Simulation summary

formula & symmetry & functional & reflectance at a wavelength of 450 nm [%] & reflectance at a wavelength of 550 nm [%] & reflectance at a wavelength of 633 nm [%] & reflectance at a wavelength of 650 nm [%] \\
\hline
Y$_{2}$GaSnGe & Pmmn & r²SCAN & 49 & 53 & 56 & 56 \\
HfVFe & Imma & r²SCAN & 56 & 61 & 63 & 63 \\
Au$_{3}$SnBi$_{3}$ & R$\bar{3}$ & r2SCAN+rVV10 & 66 & 69 & 69 & 69 \\
CuRhSe$_{4}$ & C2/m & r²SCAN & 54 & 58 & 60 & 60 \\
HfZrBi4 & I422 & r2SCAN+rVV10 & 56 & 58 & 57 & 56 \\
Cu$_{3}$Au$_{2}$Be$_{2}$ & C2/m & r²SCAN & 56 & 69 & 75 & 75 \\
La4Pd12As & Im-3m & r²SCAN & 48 & 43 & 44 & 43 \\
Y$_{3}$IrGa$_{3}$ & C2/m & r²SCAN & 42 & 45 & 47 & 47 \\
CoPd$_{3}$ & P4/mmm & r²SCAN & 64 & 67 & 72 & 72 \\
Y$_{3}$Pt$_{2}$Si$_{3}$ & Cmcm & r²SCAN & 44 & 44 & 50 & 51 \\
MgAu2Zn & I-4m2 & r²SCAN & 67 & 71 & 76 & 76 \\
Sc$_{2}$ZrRh$_{3}$Ge$_{3}$ & Amm2 & r²SCAN & 50 & 46 & 47 & 47 \\
D0a NbNi$_{3}$ & - & r²SCAN & 60 & 60 & 58 & 58 \\
Nb$_{6}$WIn & Pm$\bar{3}$ & r²SCAN & 60 & 63 & 62 & 63 \\
FeRhPt6 & P4/mmm & r²SCAN & 70 & 70 & 70 & 70 \\
Sc3SnO & P4/mbm & r²SCAN & 41 & 36 & 40 & 41 \\
LaCu & Pm$\bar{3}$m & r²SCAN & 51 & 49 & 51 & 52 \\
Mg$_{6}$IrPd$_{5}$ & Cmmm & r²SCAN & 56 & 62 & 64 & 64 \\
PdAsTe$_{4}$ & P2/m & r2SCAN+rVV10 & 56 & 56 & 58 & 59 \\
Ag$_{2}$Te$_{3}$ & R$\bar{3}$m & r2SCAN+rVV10 & 71 & 78 & 78 & 78 \\
YbPt2Si2 & I4/mmm & r²SCAN & 41 & 55 & 62 & 63 \\
CaEu2AsBr3 & P4/mmm & r2SCAN+rVV10 & 18 & 19 & 19 & 19 \\
ThCr2Si2-type TlCo$_{2}$S$_{2}$ & - & r²SCAN & 30 & 43 & 40 & 38 \\
YPt2Sn & P21/m & r²SCAN & 51 & 55 & 55 & 55 \\